Calculated properties

At the MACE-MPA-0 (machine-learned potential) level, a Si substitutional on Al (Si_Al) (10-fold site) in tetragonal Al2 Ni1 (space group I4/mmm) (substituted fraction x = 1/20) shows a substitution energy of 0.0 eV. According to MACE-MPA-0+D3(BJ) (machine-learned potential), Cl substituting for S (site 2 of 3) in Cd4S3Te (space group R3m) (1 in 12) has a substitution energy of -0.2 eV. According to r²SCAN, Mg substituting for Li in CsLiHgSe2 (space group I-4m2) (1 in 5) has a substitution energy of 0.7 eV. At the rVV10 level, an As substitutional on S (As_S) (site 2 of 3) in monoclinic Nb1 S3 Se5 W3 (space group Pm) (substituted fraction x = 1/6) shows a substitution energy of 2.0 eV. At the MS0 level, a Hf substitutional on Ta (Hf_Ta) in tetragonal Al2 Rh1 Ta1 (space group P4/mmm) (substituted fraction x = 1/8) (remark: doubtful: it includes the strain energy of another functional's geometry) shows a substitution energy of -0.4 eV. At the SevenNet-l3i5 (machine-learned potential) level, a Zn substitutional on Mg (Zn_Mg) in trigonal Mg3 Pd2 Pt1 Y3 (space group P31m) (substituted fraction x = 1/9) shows a substitution energy of -0.1 eV. At the MACE-MPA-0 (machine-learned potential) level, Mo substituting for Ru in Sc3Ru2Co (space group C2/m) (1 in 8) (remark: doubtful) shows a substitution energy of 1.9 eV. According to MACE-MPA-0 (machine-learned potential), a Ni substitutional on Co (Ni_Co) in B2 cobalt aluminide (space group Pm-3m) (substituted fraction x = 1/16) has a substitution energy of 0.0 eV. At the SG4 level, a Bi substitutional on Te (Bi_Te) (site 4 of 5) in rhombohedral Cd1 Hg3 Te5 Zn1 (space group R3m) (substituted fraction x = 1/20) (remark: doubtful: it includes the strain energy of another functional's geometry) shows a substitution energy of 1.6 eV. According to MS-PBEl, Mn substituting for Co in LaIrCoSi2 (space group I-4m2) (1 in 5) (remark: doubtful: it includes the strain energy of another functional's geometry) has a substitution energy of 0.5 eV. At the MACE-MPA-0 (machine-learned potential) level, a Pb substitutional on Ag (Pb_Ag) (next to 4 Ag, 5 Al and 4 Cu) in tetragonal Ag3 Al3 Cu1 (space group I4mm) (substituted fraction x = 1/15) shows a substitution energy of 1.1 eV. At the r²SCAN+SOC level, an Ag substitutional on W (Ag_W) in monoclinic tungsten diphosphide (space group C2/m) (substituted fraction x = 1/12) (remark: doubtful: it includes the strain energy of another functional's geometry) shows a substitution energy of 3.4 eV.